MoRh4Zn3 (P4/mmm)
functional: r2SCAN
plasma frequency: 3.08 eV
rms Fermi velocity: 3.81 ×10⁵ m/s
resistivity times mean free path: 20.8 ×10⁻¹⁶ Ω m²
lowest plasma frequency: 2.74 eV
highest plasma frequency: 3.67 eV
resistivity times mean free path along best axis: 16.1 ×10⁻¹⁶ Ω m²

C10H14LiN5O3 (P-1)
functional: r2SCAN+rVV10
energy above hull: 320 meV/atom
cohesive energy: 4.55 eV/atom
density: 1.33 g/cm³

CrMnNi14 (P4/mmm, #123)
functional: r2SCAN
field gradient Vzz (Cr): -0.60 ×10²¹ V/m²
field gradient's asymmetry (Cr): 0.00
quadrupole coupling size (Cr): 2.19 MHz
highest NQR line (Cr): 1.10 MHz
field gradient Vzz (Mn): -0.44 ×10²¹ V/m²
field gradient's asymmetry (Mn): 0.00

NaLaCdTe3 (Cmcm)
functional: r2SCAN+rVV10
quadrupole coupling size (La): 34.8 MHz
highest NQR line (La): 7.45 MHz
field gradient Vzz (Cd): -4.23 ×10²¹ V/m²
field gradient's asymmetry (Cd): 0.64